Crystal & Space group & Case & Theory & Remark & Result \\
\hline
Ni2Si & Pnma, orthorhombic & off-center B_Ni, Ni 4c site with nearest-neighbor Si at 2.29 Å & RPBE & not checked against measurements; a host atom left its site as it relaxed & formation energy relative to that of B's most stable site (extreme Ni-rich limit, where a native defect costs no energy) 2.67 eV; formation energy relative to that of B's most stable site (extreme Si-rich limit, where a native defect costs no energy) 0.00 eV; formation energy relative to that of B's most stable site (chemical potentials midway between their two extremes) 1.13 eV \\
Co(CO)2(NO)* → Co(CO)2* + NO* on Co/Si-terminated CoSi2(110) & - & - & harmonic transition-state theory on optB88-vdW//rev-vdW-DF2 & the same calculation in rev-vdW-DF2 missed its lab check on barriers & log10 of the forward rate constant in s⁻¹ (200 °C) 8.5; log10 of the forward rate constant in s⁻¹ (300 °C) 9.3; log10 of the forward rate constant in s⁻¹ (400 °C) 9.9; log10 of the backward rate constant in s⁻¹ (300 °C, per site at unit coverages) 7.0 \\
polar orthorhombic ZrO2 & - & substitutional As impurity at the O site, 4a site, nearest neighbours 3 Zr + 1 O, d_avg = 2.23 Å & DFT-r2SCAN & - & distance from the As atom to its nearest neighbour, Zr (charge 0) 2.43 Å; displacement of the As atom from the lattice site (charge 0) 0.52 Å; distance from the As atom to its nearest neighbour, Zr (charge -1) 2.43 Å; displacement of the As atom from the lattice site (charge -1) 0.64 Å \\
freestanding 2H-WS2 (monolayer, 2% biaxial compressive strain) with one S interstitial inside the sheet & - & - & DFT-HSE06 & the same atoms are lower as another defect; such values missed their lab check & transition level above valence band (0/-1) 2.19 eV; transition level below conduction band (0/-1) 0.36 eV; transition level relative to the vacuum level (0/-1) -3.84 eV \\